First-principles data

r2SCAN+rVV10 shifted to the HSE06 gap predicts that C16H14O4S2 (P-1) has an onset of direct absorption at 1 per μm of 3.87 eV, a calculated onset above band gap of 0.09 eV, an onset of direct absorption at 10 per μm of 4.01 eV, a direct absorption at 589 nm of 0.00 per μm and an efficiency of an ideal solar cell 0.5 μm thick by direct absorption of 0.1 %.
r2SCAN+rVV10 shifted to the HSE06 gap predicts that Tl₂HgPaI₆ (R3) has an onset of direct absorption at 1 per μm of 4.12 eV, a calculated onset above band gap of 1.04 eV, an onset of direct absorption at 10 per μm of 4.84 eV, a direct absorption at 589 nm of 0.00 per μm and an efficiency of an ideal solar cell 0.5 μm thick by direct absorption of 0.4 %.
r2SCAN shifted to the HSE06 gap predicts that Sr₂NpZrO₆ (C2/m) has an onset of direct absorption at 1 per μm of 3.99 eV, a calculated onset above band gap of 0.23 eV, an onset of direct absorption at 10 per μm of 4.81 eV, a direct absorption at 589 nm of 0.00 per μm and an efficiency of an ideal solar cell 0.5 μm thick by direct absorption of 0.1 %.
r2SCAN shifted to the HSE06 gap gives NaNiIO₆ (P312) an onset of direct absorption at 1 per μm of 3.38 eV, a calculated onset above band gap of 0.18 eV, an onset of direct absorption at 10 per μm of 3.46 eV, a direct absorption at 589 nm of 0.00 per μm and an efficiency of an ideal solar cell 0.5 μm thick by direct absorption of 1.7 %.
r2SCAN+rVV10 shifted to the HSE06 gap gives Na2TlAsCl6 (R3) an onset of direct absorption at 1 per μm of 3.80 eV, a calculated onset above band gap of 0.05 eV, an onset of direct absorption at 10 per μm of 4.06 eV, a direct absorption at 589 nm of 0.00 per μm and an efficiency of an ideal solar cell 0.5 μm thick by direct absorption of 0.2 %.
r2SCAN+U shifted to the HSE06 gap gives Tl2MnSnF6 (R-3) an onset of direct absorption at 1 per μm of 3.35 eV, a calculated onset above band gap of 0.18 eV, an onset of direct absorption at 10 per μm of 4.22 eV, a direct absorption at 589 nm of 0.00 per μm and an efficiency of an ideal solar cell 0.5 μm thick by direct absorption of 1.8 %.
r2SCAN shifted to the HSE06 gap predicts that Cs3SbF6 (R3) has an onset of direct absorption at 1 per μm of 5.96 eV, a calculated onset above band gap of 0.09 eV, an onset of direct absorption at 10 per μm of 5.96 eV, a direct absorption at 589 nm of 0.00 per μm and an efficiency of an ideal solar cell 0.5 μm thick by direct absorption of 0.0 %.
r2SCAN+rVV10 shifted to the HSE06 gap predicts that Cs2NdTbS4 (P-3m1) (remark: 4f levels left out) has an onset of direct absorption at 1 per μm of 3.51 eV, a calculated onset above band gap of 0.48 eV, an onset of direct absorption at 10 per μm of 3.65 eV, a direct absorption at 589 nm of 0.00 per μm and an efficiency of an ideal solar cell 0.5 μm thick by direct absorption of 1.0 %.
r2SCAN shifted to the HSE06 gap predicts that Sr₃Ir₂H₁₂ (P3̄m1) has an onset of direct absorption at 1 per μm of 4.89 eV, a calculated onset above band gap of 0.12 eV, an onset of direct absorption at 10 per μm of 5.41 eV, a direct absorption at 589 nm of 0.00 per μm and an efficiency of an ideal solar cell 0.5 μm thick by direct absorption of 0.0 %.
r2SCAN shifted to the HSE06 gap predicts that Ag₂ZrTeO₆ (R3̄) has an onset of direct absorption at 1 per μm of 3.91 eV, a calculated onset above band gap of 0.46 eV, an onset of direct absorption at 10 per μm of 4.92 eV, a direct absorption at 589 nm of 0.00 per μm and an efficiency of an ideal solar cell 0.5 μm thick by direct absorption of 0.2 %.
r2SCAN+rVV10 shifted to the HSE06 gap predicts that SrMg₃Br₈ (R3̄m) has an onset of direct absorption at 1 per μm of 5.24 eV, a calculated onset above band gap of 0.12 eV, an onset of direct absorption at 10 per μm of 6.25 eV, a direct absorption at 589 nm of 0.00 per μm and an efficiency of an ideal solar cell 0.5 μm thick by direct absorption of 0.0 %.
r2SCAN+rVV10 shifted to the HSE06 gap predicts that Ti₃O₅(OH)₂ (C2/m) has an onset of direct absorption at 1 per μm of 4.84 eV, a calculated onset above band gap of 0.06 eV, an onset of direct absorption at 10 per μm of 5.04 eV, a direct absorption at 589 nm of 0.00 per μm and an efficiency of an ideal solar cell 0.5 μm thick by direct absorption of 0.0 %.